Calculated properties

Q: What does rev-vdW-DF2//r2SCAN+rVV10 give for the reaction ZnCl2(N2H4)* + N2H4(g) → ZnCl2(N2H4)2* at a top Zn atom (originally bonded to 3 O) on clean wurtzite ZnO(10-10) surface (1.34 nm² supercell) (remark: not checked against measurements; a state may be metastable; the last uptake includes an O atom's return to its site)?
A: The reaction energy of the ligand's uptake is -0.84 eV.

Task: estimate the RPBE//r2SCAN+rVV10 result for the reaction Al* + F* + Hacac(g) → Al(acac)* + HF(g) at a top Al atom (originally bonded to 3 F and 3 O) on fluorine-passivated α-Al2O3(0001) with 10.2 fluorine atoms per nm² (rebuilt surface geometry, in-plane cell area 1.37 nm²) (remark: not checked against measurements; the starting site has a lower form; the surface has many rebuilt forms, and lower ones may exist).
Answer: reaction energy of the ligand's uptake -0.59 eV